formula & space group & system & theory & result \\
\hline
Nb3Mo3CuAl & R3 & - & MACE-MPA-0 (machine-learned potential) & lowest optical phonon at the zone centre (negative if imaginary) 106.8 cm⁻¹ \\
CeSnO4 & P4/mmm & -1.5% biaxial strain in the (001) plane & rVV10+U+SOC & volume 12.6 Å³/atom \\
ZrNbNiSi3 & Amm2 & - & PET-OMat-S (machine-learned potential) & volume 15.7 Å³/atom \\
HgAl4As4Se & R3m & - & SCAN+rVV10 & volume 23.7 Å³/atom \\